gas-phase dissociative electron attachment e⁻ + Mo(NtBu)(OH)2 → Mo(NtBu)(OH)⁻ + OH by PBE0-D3(BJ)//ωB97X-D3(BJ) (remark: not checked against measurements; a ground state's spin is unsure) => thermochemical threshold E<sub>th</sub>(0 K) 3.34 eV
Ru(0001) with adsorbed cyclo-CCCH<sub>2</sub>CH<sub>2</sub>CHCHCH<sub>2</sub>CH<sub>2</sub> by r2SCAN+rVV10//rev-vdW-DF2 (remark: the same calculation in rev-vdW-DF2 missed its lab check) => E<sub>form</sub> using CH<sub>4</sub> gas and H<sub>2</sub> gas as references 6.75 eV
a shorted capacitor of polar (Pca21) Hf0.5Zr0.5O2 (001) between W(110) electrodes, 8 cation planes thick, ordered alloy, bcc W strained to fit the film, abrupt single-domain model, polarization counted from cubic fluorite, with 1/2 H added for each outermost cation at its top interface, polarized away from the top interface, planes counted from the interface that the polarization points away from by r2SCAN+rVV10 (remark: not checked against measurements) => DOS(E<sub>F</sub>) of cation plane 1 0.083 per eV per cation, DOS(E<sub>F</sub>) of cation plane 2 0.0044 per eV per cation, DOS(E<sub>F</sub>) of cation plane 3 0.00017 per eV per cation, DOS(E<sub>F</sub>) of cation plane 4 1.7e-05 per eV per cation, DOS(E<sub>F</sub>) of cation plane 5 4.5e-05 per eV per cation, DOS(E<sub>F</sub>) of cation plane 6 0.00058 per eV per cation
hydrogenated amorphous carbon (a-C:H) with 36% H (modelled as C96H54), one CH4 molecule by transition-state theory on r2SCAN on r2SCAN+rVV10 geometries (remark: not checked against measurements; the glass is a bond-switching model; uncertain by an order of magnitude or more; a real film may be far more permeable; in some cells a lower path may be missing) => lg P at 25 °C (permeability P in mol/(m·s·Pa), dilute permeant, median over 5 cells) -63.8, lg P at 200 °C (permeability P in mol/(m·s·Pa), dilute permeant, median over 5 cells) -45.9, lg P at 400 °C (permeability P in mol/(m·s·Pa), dilute permeant, median over 5 cells) -36.7
elementary step HCO* → CO* + H* at the Co/Si-terminated (110) surface of CoSi<sub>2</sub> by optB88-vdW//rev-vdW-DF2 (remark: not checked against measurements) => reaction energy with each species adsorbed separately -0.44 eV
(100)-cut slab of alpha-PbO<sub>2</sub>-type TiO<sub>2</sub> (Pbcn) with 10 cationic layers and vacuum on both sides, pristine surface, indexed using lattice parameters 4.5, 5.5 and 4.9 Å by r2SCAN+rVV10 (remark: not checked against measurements; these methods wrongly put other TiO2 phases below rutile) => E − E<sub>bulk</sub>(rutile, P42/mnm) 262.5 meV per cation, ΔE<sub>bulk</sub> of the parent crystal vs. rutile (P42/mnm) -26.6 meV per cation
thermal ALD of Ni2Si on Ni-terminated δ-Ni2Si(100) (axes b < a < c) from Ni(dmap)2, then Si2H6, doses: 10 Pa for 2 s then 100 Pa for 10 s, with 5 s purges, dmap: 1-dimethylamino-2-propoxide by a mean-field microkinetic model on r2SCAN+rVV10//rev-vdW-DF2 (worse than guessing on published processes) (remark: this model missed its lab check; growth from the precursor alone may be false; the model has no sink for the precursor's carbon, so any that stays limits growth; saturation is unsure, as dense layers rebuild the surface; no growth of Ni2Si, with solid SiO2 favoured; that may be false, as this functional puts deposition too far uphill) => net Ni loading per cycle at T = 100 °C 0.00 atoms/nm², net Si loading per cycle at T = 100 °C 0.00 atoms/nm², net Ni loading per cycle at T = 200 °C 0.00 atoms/nm², net Si loading per cycle at T = 200 °C 0.00 atoms/nm², net Ni loading per cycle at T = 300 °C 0.00 atoms/nm², net Si loading per cycle at T = 300 °C 0.00 atoms/nm²
Nb in Im-3m, no. 229, freestanding nanowire (growth direction [110], diameter 0.83 nm), longitudinal transport at 300 K, 14 atoms per period, from projections onto atom-centered spheres by r2SCAN (remark: magnetic here, unlike the bulk, perhaps spuriously; functionals differ widely on its moments) => fraction of the ballistic conductance carried by undercoordinated atoms 95.0 %
wurtzite GaN with Be on 12.5% of the cation sites and Si on 12.5% of the cation sites, stress-free, one quasi-random Ga36Be6Si6N48 cell, single domain by r2SCAN+rVV10 (remark: not checked against measurements) => C11 380 GPa, C12 133 GPa, C13 96 GPa, C33 399 GPa, C44 105 GPa
clean Pd(111), Mo atom (in ClMoO2; bonded to 2 O and Cl, and to 2 Pd of the surface) of the adsorbed product of the step MoO2Cl2 → MoO2Cl* + Cl*, 0.95 nm⁻² coverage by r2SCAN ΔSCF on r2SCAN+rVV10 geometries (remark: its lab check passed, but had no case like this; its calibration, in a metal, may not carry over; the product may have lower forms; less sure for a transition metal in a compound) => Mo 3d5/2 binding energy (referenced to the Fermi level, calibrated to one measured line) 229.81 eV
wurtzite ZnO with Mg on 66.7% of the cation sites, (0001) film at +2% biaxial strain, one quasi-random Mg32Zn16O48 cell, uniform polarization reversal through the layered hexagonal structure by PBEsol (remark: the same calculation in r2SCAN+rVV10 missed its lab check; real films switch at far lower fields) => intrinsic E<sub>c</sub> from the steepest slope of the path (forward) 6.9 MV/cm, ideal coercive field from the steepest point of the switching energy profile, backward 7.0 MV/cm
a 4-atom Ru cluster on Cu(111), lowest heaped or upright form by r2SCAN+rVV10 (remark: its magnetic state differs between methods) => shortest Ru-Ru distance in the cluster 2.51 Å, shortest distance to a surface Cu atom 2.44 Å, overall charge state of the cluster from Bader charge analysis 0.17 e, m<sub>s</sub> of the cluster (Hirshfeld, net) 9.7 μ_B, adhesion energy from a single-point free-cluster reference at the supported geometry (positive if bound) 7.15 eV
α-quartz GeO2 in P3121, B on Ge's site, charge +1, spin 1, about C1 symmetry, nucleus: Ge with 4 O at 1.72 to 1.83 Å, 4.13 Å from the atom with the most spin by r2SCAN on HSE06 geometries (remark: a lower, rearranged state exists) => nuclear quadrupole coupling constant C<sub>Q</sub> of ⁷³Ge -35.4 MHz, ∫(ρ↑ − ρ↓) dV over the atom's Voronoi cell -0.009 electrons
a-InGaZnO<sub>4</sub> (low density, 5.24 g/cc), O atom (bonded to 1 In, 1 Ga and 1 Zn at 1.87 to 2.10 Å), non-defective cell, melt-quench realization 1 by r2SCAN (remark: such values missed their lab check; a learned potential made the glass) => oxygen-17 quadrupolar coupling C_Q 4.90 MHz, quadrupolar asymmetry parameter η<sub>Q</sub> 0.52
La5Ni6In11 in Cmmm, r2SCAN structure, axes c < a < b by r2SCAN + Boltzmann transport with a constant mean free path (remark: not checked against measurements) => orbital MR (B ⊥ I, Bλ = 100 T nm, three-axis average) 3.1 %, orbital MR (B ⊥ I, Bλ = 1000 T nm, three-axis average) 74 %, orbital Δρ<sub>∥</sub>/ρ<sub>0</sub> averaged over three axes at Bℓ = 100 T·nm 1.4 %, orbital Δρ<sub>∥</sub>/ρ<sub>0</sub> averaged over three axes at Bℓ = 1000 T·nm 27 %
amorphous InGaZnO_x (In/Ga/Zn molar ratio 1/3/2), Ga atom (bonded to 4 O; 3.14 Å from the defect) at an O vacancy holding two H (charge 0; as two H on metals; the missing O was bonded to 1 In, 1 Ga and 2 Zn; nearest metals Zn at 1.7 Å, Ga at 1.9 Å, Zn at 2.3 Å, In at 2.4 Å and Zn at 3.5 Å) by r2SCAN (remark: such values missed their lab check; a learned potential made the glass) => ⁷¹Ga quadrupole coupling constant (C_Q) 17.2 MHz, quadrupolar asymmetry parameter η<sub>Q</sub> 0.42